r²SCAN+rVV10 run on Ba2CeZrS6 [P21/c] finished: electron effective mass mn* (density of states) = 35 m_e, effective conduction band density of states (300 K) = 5.3e+21 cm^-3, E_CB2 − E_CB1 = 0.00 eV, hole mass = 2.8 m_e, density of states effective mass of holes = 7.1 m_e, valence band effective density of states Nv at 300 K = 4.7e+20 cm^-3
r²SCAN shifted to the HSE06 gap run on Ca2AlNbO6 [C2/m] finished: threshold energy for direct absorption of 1 per micrometer = 5.18 eV, calculated offset of the absorption onset above the band gap = 0.37 eV, threshold energy for direct absorption of 10 per micrometer = 5.42 eV, α_dir(589 nm) = 0.00 per μm, maximum theoretical PV efficiency for a 0.5-micrometer-thick absorber (direct absorption only) = 0.0 %
r2SCAN run on Ag5Au6Al [Cmmm] finished: average Bader volume of Ag = 15.8 Å3, average Bader volume of Au = 19.7 Å3, average Bader volume of Al = 8.4 Å3
r²SCAN shifted to the HSE06 gap run on VIrCuGa [F-43m] finished: α_dir(589 nm) = 80 per μm, maximum theoretical PV efficiency for a 0.5-micrometer-thick absorber (direct absorption only) = 21.4 %
r²SCAN+U run on Ni3PdO6 [R3] finished: saturation magnetization = 0.48 T
r²SCAN+U run on trigonal weberite Na2MnCrF7 finished: effective mass of conduction electrons within the a–b plane = 14 m_e
r²SCAN+rVV10 shifted to the HSE06 gap run on Rb2ZnSnSe4 [I-42m] finished: n(0) = 2.32, electronic contribution to the dielectric constant = 5.37, real refractive index (589 nm) = 2.48, Δn (long-wavelength limit) = 0.239, Δn at 589 nm = 0.287, Abbe number (νd) = 9.1
r2SCAN run on AuTaS2 [P-6m2] finished: reflection dip wavelength λ_dip = 450 nm, dip reflectivity R_dip = 26 %